First-principles data

trigonal AlGe<sub>2</sub>Hf<sub>3</sub>LaO<sub>18</sub>Sr<sub>5</sub> (space group P3) by r2SCAN → static ε<sub>r</sub> 24.7
MnZnSb (space group P21/m) by r2SCAN → bulk modulus B 59 GPa